formula  space group  case  theory  result
CuLuSrSe3  #63  cadmium atom occupying a copper lattice site (CdCu), 1 out of 6  r2SCAN  unit-cell parameter a 4.064 Å; b 13.61 Å; c 10.47 Å; average of the 4 shortest interatomic distances from the doping site 2.587 Å; change in average atomic volume 1.523 %
Ni3MnFe  #44  -  PBEsol  unit-cell parameter a 2.493 Å; b 3.448 Å; c 12.59 Å; ρ_calc 8.803 g cm⁻³; ⟨dNN⟩ 2.456 Å; average nearest-neighbor distance around Fe (CN = 12) 2.481 Å
Y3Si2  #127  aluminum atom occupying a silicon lattice site (AlSi), 12.5% Al substitution  r2SCAN  unit-cell parameter a 7.532 Å; c 4.269 Å; d_avg (doped site to nearest atom) 2.510 Å; change in average atomic volume 1.536 %
VBr2I  #63  -  r2SCAN+D3(BJ)  unit-cell parameter a 11.26 Å; b 6.980 Å; c 6.255 Å